First-principles data

| Crystal | Symmetry | System | Method | Remark | Result | experimental value |
|---|---|---|---|---|---|---|
| hexagonal AuZn₅ | P6̄2m, no. 189 | ε_biax = -1.5% in the (0001) plane, all other strains zero | LDA | - | density of states within about 0.2 eV of the Fermi level 0.183 states/eV per atom | - |
| L21 MnCo₂Al | - | under biaxial strain of +0.8% in the (001) plane | PBEsol | - | density of states within about 0.2 eV of the Fermi level 0.536 states/eV per atom; mean Fermi velocity 1.602 10⁵ m/s; spin polarisation near the Fermi level 82.98 %; largest spin moment on one atom 2.598 μB; energy relative to the unstrained cell 1.207 meV/atom; mean in-plane stress, positive in tension 2.127 GPa | - |
| YPdP | P63/mmc | +2% biaxial strain in the (0001) plane | LDA | doubtful: the average over energy may be far from the value at the Fermi level itself, and can even change the other way | density of states within about 0.2 eV of the Fermi level 0.355 states/eV per atom | - |
| cubic MoNbV₄ | F4̄3m, no. 216 | - | PBEsol | doubtful: the average over energy may be far from the value at the Fermi level itself, and can even change the other way | density of states within about 0.2 eV of the Fermi level 0.603 states/eV per atom | - |
| body-centered cubic Na | - | ε_biax = -2.25% in the (111) plane, all other strains zero | r2SCAN | - | density of states within about 0.2 eV of the Fermi level 0.432 states/eV per atom; mean Fermi velocity 11.30 10⁵ m/s; Drude plasma energy (mean over directions) 6.234 eV; Drude plasma energy (in the basal plane) 6.237 eV; Drude plasma energy (along c) 6.229 eV; resistivity times mean free path, ρλ (mean over directions) 13.88 10⁻¹⁶ Ω m² | unstrained Na (Im-3m): plasma energy = 5.91 eV (from optical plasma edge, core polarisation neglected) |
| In2NiCu | P4/mmm | on the lattice of Mg2NiCu | HSEsol | - | density of states within about 0.2 eV of the Fermi level 0.170 states/eV per atom; mean Fermi velocity 12.81 10⁵ m/s | - |
| BaAgO2 | P4/mmm | - | HSE12s+SOC | - | density of states within about 0.2 eV of the Fermi level 0.126 states/eV per atom | - |
| cubic Ni₃Ag | Pm3̄m, no. 221 | with the lattice vectors of Ni₃In | WC | - | density of states within about 0.2 eV of the Fermi level 1.460 states/eV per atom; mean Fermi velocity 2.350 10⁵ m/s; spin polarisation near the Fermi level -70.84 %; largest spin moment on one atom 0.545 μB | - |
| tetragonal Zr₂MoAu | P4/mmm, no. 123 | - | r2SCAN+SOC | - | density of states within about 0.2 eV of the Fermi level 0.755 states/eV per atom; mean Fermi velocity 3.865 10⁵ m/s | - |
| rhombohedral Ba₂CoSn | R3m, no. 160 | - | BEEF-vdW | - | density of states within about 0.2 eV of the Fermi level 1.168 states/eV per atom; mean Fermi velocity 1.706 10⁵ m/s; spin polarisation near the Fermi level -65.23 %; largest spin moment on one atom 1.231 μB | - |
| tetragonal Ni₂Cu₂Al | I4/mmm, no. 139 | - | OFR2 | - | density of states within about 0.2 eV of the Fermi level 0.431 states/eV per atom | - |
| Cd3SeC3 | P-6m2 | on the lattice of Ca3SeC3 | PBEsol | - | density of states within about 0.2 eV of the Fermi level 0.431 states/eV per atom | - |
| tetragonal Hf₂WSb | P4/mmm, no. 123 | - | PBEsol+SOC | - | density of states within about 0.2 eV of the Fermi level 0.711 states/eV per atom | - |
| orthorhombic TiTaMo₆ | Amm2, no. 38 | - | r2SCAN | - | density of states within about 0.2 eV of the Fermi level 0.519 states/eV per atom | - |
| NaRh3B | P6/mmm | on the lattice of NaPt3B | mBEEF | - | density of states within about 0.2 eV of the Fermi level 0.904 states/eV per atom | - |
| Co2C | Pnnm | - | optB86b-vdW | - | density of states within about 0.2 eV of the Fermi level 0.961 states/eV per atom | - |
| cubic Ni₃AgN | Pm3̄m, no. 221 | under biaxial strain of -1.5% in the (001) plane | r2SCAN+rVV10 | - | density of states within about 0.2 eV of the Fermi level 0.703 states/eV per atom; spin polarisation near the Fermi level -48.76 %; largest spin moment on one atom 0.366 μB | - |
| tetragonal RuO₂ | P4₂/mnm, no. 136 | under uniaxial strain of +1.5% in the [100] direction, other dimensions fixed | optB86b-vdW | - | density of states within about 0.2 eV of the Fermi level 0.612 states/eV per atom | - |
| trigonal InAl₃N₂As₂ | P3m1, no. 156 | +2.4% [11̄00]/[112̄0] shear strain | HSE12s | - | density of states within about 0.2 eV of the Fermi level 0.035 states/eV per atom; energy relative to the unstrained cell 1.206 meV/atom; shear stress 0.947 GPa | - |
| HgZnGe2Bi4 | I-4 | - | HSE06 | - | density of states within about 0.2 eV of the Fermi level 0.056 states/eV per atom | - |
| TiLiB | Cmcm | - | r2SCAN+SOC | - | density of states within about 0.2 eV of the Fermi level 0.569 states/eV per atom | - |
| hexagonal Pd₃Al | P6₃/mmc, no. 194 | with the lattice vectors of Ag₃Al | LDA | - | density of states within about 0.2 eV of the Fermi level 0.913 states/eV per atom | - |
| orthorhombic Ta₂NbGe₆ | C222, no. 21 | - | vdW-DF3-opt2 | - | density of states within about 0.2 eV of the Fermi level 0.397 states/eV per atom | - |
| Ge3C | C2/m | - | r2SCAN+D3(BJ) | - | density of states within about 0.2 eV of the Fermi level 0.049 states/eV per atom | - |
| rhombohedral V₂SSeTe₂ | R3m, no. 160 | with the lattice vectors of Zr₂SSeTe₂ | r2SCAN+rVV10 | - | density of states within about 0.2 eV of the Fermi level 0.658 states/eV per atom; spin polarisation near the Fermi level 55.16 %; largest spin moment on one atom 1.687 μB | - |
| Zr4SnC2Se | P-6m2 | - | HSE06 | - | density of states within about 0.2 eV of the Fermi level 0.310 states/eV per atom | - |
| cubic NiGaSn | F4̄3m, no. 216 | - | r2SCAN | - | density of states within about 0.2 eV of the Fermi level 0.320 states/eV per atom; mean Fermi velocity 10.21 10⁵ m/s; shear modulus (Hill average) 44.57 GPa; Young's modulus (Hill average) 117.4 GPa; elastic constant C11 164.9 GPa; elastic constant C12 77.72 GPa | - |
| TiN | - | ε_biax = +2% in the (111) plane, all other strains zero | LAK | - | density of states within about 0.2 eV of the Fermi level 0.454 states/eV per atom; mean Fermi velocity 6.675 10⁵ m/s; energy relative to the unstrained cell 17.71 meV/atom; mean in-plane stress, positive in tension 13.07 GPa | - |
| ScZrW4 | F-43m | - | mBEEF | - | density of states within about 0.2 eV of the Fermi level 0.652 states/eV per atom | - |
| trigonal CoCu₂In₂ | P3m1, no. 156 | with the lattice vectors of CoAu₂In₂ | optPBE-vdW | - | density of states within about 0.2 eV of the Fermi level 0.969 states/eV per atom; spin polarisation near the Fermi level -52.33 %; largest spin moment on one atom 1.116 μB | - |
| tetragonal Ti₄PdHg | P4/mmm, no. 123 | - | TM | - | density of states within about 0.2 eV of the Fermi level 0.745 states/eV per atom | - |
| tetragonal Ti₂Ir₂NiCuAl₂ | P4̄m2, no. 115 | - | LAK | - | density of states within about 0.2 eV of the Fermi level 0.709 states/eV per atom | - |